compound	space group	theory	result	measured
HgCd4Se5	No. 156	r2SCAN+rVV10	E_form -0.62 eV atom⁻¹	-
Be3Ga2B2S9	No. 1	DFT-r2SCAN	E_form -0.85 eV atom⁻¹	-
Ba3SnN	P4/mmm	DFT-PBE	cell volume per atom 34.3 A^3/atom	-
Fe5CoP2	No. 1	DFT-r2SCAN	E_form -0.27 eV atom⁻¹	-
vacancy-ordered double perovskite Rb2PdCl6	-	DFT-PBE	density 3.07 g/cm^3; energy relative to competing phases -99 meV/atom; cohesive energy 2.76 eV atom⁻¹	-
SrCa4Se5	No. 139	DFT-HSE06	computed smallest valence-to-conduction band separation at the same k-point 3.01 eV	-
La2Ir3Si2	No. 63	DFT-PBE	bulk modulus K 138 GPa	-
Li2CaPb	Fm-3m	DFT-PBE	E_form -0.42 eV atom⁻¹	-
KLaVO4	No. 129	DFT-r2SCAN	cell volume per atom 13.8 A^3/atom	-
CsCu2NbS4	No. 40	DFT-PBE	magnetic moment per atom 0.00 μ_B/atom	-
Zn(OH)F	Pnma	DFT-r2SCAN	density 4.51 g/cm^3; cohesive energy 3.67 eV atom⁻¹	-
alpha-NaSbS2	-	DFT-r2SCAN	density 3.56 g/cm^3; energy relative to competing phases -55 meV/atom; cohesive energy 3.19 eV atom⁻¹	NaSbS2 (β, NaCl type, high-temperature modification, Fm-3m): density 3.6 g/cm³ (X-ray density)
BaSn4Te5	No. 166	DFT-r2SCAN	computed VBM–CBM gap 0.59 eV	-
tetragonal Fe2As	No. 129	DFT-r2SCAN	magnetic moment per atom 1.10 μ_B/atom	-
ScMn2Fe4Ga2Ge2Si2	Immm	DFT-r2SCAN	E_form -0.33 eV atom⁻¹	-
InOF	No. 70	DFT-HSE06	computed VBM–CBM gap 3.52 eV	-